We ran LAK on r2SCAN geometries on an O atom (bonded to 1 In, 1 Ga and 2 Zn at 1.97 to 2.23 Å) in low-density a-InGaZnO4 model with ρ = 4.75 g·cm⁻³ (pristine structure from quench run 5) (remark: such values missed their lab check; a learned potential made the glass) and found that its ¹⁷O quadrupolar coupling constant C_Q is -1.93 MHz.

When SrGaGe (P63/mmc) (r2SCAN structure) is calculated with PBEsol + Boltzmann transport with a constant mean free path (remark: the same calculation in r2SCAN missed its lab check; the mean Hall coefficient's sign depends on the scattering that is assumed), the n_H(295 K) from the magnitude of the mean Hall coefficient is 3.65 ×10²² cm⁻³ and the carrier Hall mobility normalised to a mean free path of 1 nm at 295 K is 0.634 cm² V⁻¹ s⁻¹.

We ran CCSD(T)//ωB97X-D3(BJ) on the gas-phase dissociation Ca(allyl)2 → Ca(allyl) + allyl (remark: not checked against measurements) and found that its bond dissociation energy D_0 is 2.57 eV.

When Co on Pt's site in Pt (Fm-3m) is calculated with PBEsol (remark: this method missed its lab check), the isotropic elastic dipole (positive for lattice expansion) is -6.2 eV.

When Cl substituting for Al at the coincidence interface of Al-terminated θ-CuAl2(001) with O-terminated α-quartz SiO2(0001) (one solute atom per 1.08 nm², with SiO2 strained 3.5% and -0.4% to fit a 3:5 surface-cell match at 15° rotation) is calculated with r²SCAN (remark: not checked against measurements; an idealized interface, with no sites tried inside the SiO2; the partner has distorted; the fracture surfaces are metastable; the conductor would break within itself first; the bare oxygen-rich face may have a lower form), the surface segregation energy of a substitutional solute from bulk CuAl2 onto the CuAl2 fracture surface (< 0 when bound) is -3.32 eV.

When a C atom (in C7H20NSi, which has no bond to the surface; bonded to 3 H and C; one of 2 alike) of reacted SiMe3(NEt2) (turned into C7H20NSi (with H from the slab, with no bond to the surface)) on Ru(0001), with a full layer of H in fcc hollows (coverage 0.99 per nm²) is calculated with r2SCAN ΔSCF on r2SCAN+rVV10 geometries (remark: its lab check passed, but had no case like this; other products may be lower; the hole is probably overscreened in this small cell; a charge-transfer final state, so the main line may lie higher), the C 1s core-electron binding energy (CEBE) from E_F on a scale anchored to one measured line is 286.30 eV.

We ran transition-state theory on PBEsol with r2SCAN+rVV10's prefactor on one adsorbed Mo atom at a step along the close-packed direction of Mo(110) with an alternating Mo–Ag edge (remark: the same calculation in r2SCAN+rVV10 missed its lab check on barriers; the adatom is metastable, as it's lower once it enters or rearranges the surface; the added element's arrangement is assumed) and found that its single-path rate of adatom descent at the step via the hopping mechanism at 25 °C is 1.6e-26 s⁻¹, its single-path rate of adatom descent at the step via the hopping mechanism at 100 °C is 9.7e-19 s⁻¹, its single-path rate of adatom descent at the step via the hopping mechanism at 250 °C is 7e-10 s⁻¹ and its single-path rate of adatom descent at the step via the hopping mechanism at 400 °C is 5.7e-05 s⁻¹.

We ran rev-vdW-DF2 on a parallel-stacked PtSe2 (top)/GaSe (bottom) bilayer in the AbbA BcA configuration (anion positions in capital letters, lowest plane first, strained to remove the lattice mismatch) (remark: not checked against measurements) and found that its potential step ΔV (upper minus lower vacuum) is -245.8 mV, its interlayer shear frequency ω_S in the rigid-layer model is 14.9 cm-1 and its rigid-layer breathing mode frequency is 24.1 cm-1.

We ran r²SCAN on Nb (Im-3m) (in shear on (001) along [100], other stresses relaxed) (remark: the structure may change to another form before the highest stress) and found that its strain normal to the shear plane at 17.5% shear strain is 0.1 %, its strain normal to the shear plane at 21% shear strain is 0.5 %, its strain normal to the shear plane at 24.5% shear strain is 1.1 %, its strain normal to the shear plane at 28% shear strain is 1.9 % and its strain normal to the shear plane at 29.8% shear strain is 2.1 %.

When SiMe3Cl adsorbed on a free monolayer of WS2 (intact molecule, surface coverage 0.72 nm^-2) is calculated with RPBE-D3//r2SCAN+rVV10 (remark: not checked against measurements), the adsorption energy E_ads (negative = exothermic) is -0.45 eV.

We ran r2SCAN ΔSCF on r2SCAN+rVV10 geometries on a surface Hf atom (bonded to 6 O, and to N of the adsorbate; 0.9 Å below the adsorbate-free surface's top heavy atom) beside the adsorbed product of the step O-H* + Hf(NMe2)4 → O-Hf(NMe2)3* + HNMe2 on hydroxyl-covered monoclinic HfO2(001) with a bridging OH density of 7.6 × 10¹⁴ cm⁻² (areal coverage of 0.95 per square nanometer) (remark: its lab check passed, but had no case like this; its calibration, in a metal, may not carry over; the product may have lower forms; less sure for a transition metal in a compound) and found that its Hf 4f7/2 core-electron binding energy (CEBE) from the adsorbate-free substrate's vacuum level on a scale anchored to one measured line is 21.34 eV.

When a Ga atom (bonded to 4 O; 2.72 Å from the defect) at interstitial H (charge +1; as a hydroxyl; nearest metals Zn at 2.5 Å, Zn at 2.6 Å, Ga at 2.7 Å, In at 2.7 Å and In at 2.9 Å) in amorphous indium gallium zinc oxide with an atomic ratio of In:Ga:Zn = 2:2:1 is calculated with r²SCAN (remark: such values missed their lab check; a learned potential made the glass), the ⁷¹Ga QCC (C_Q) is 24.7 MHz and the quadrupolar asymmetry is 0.62.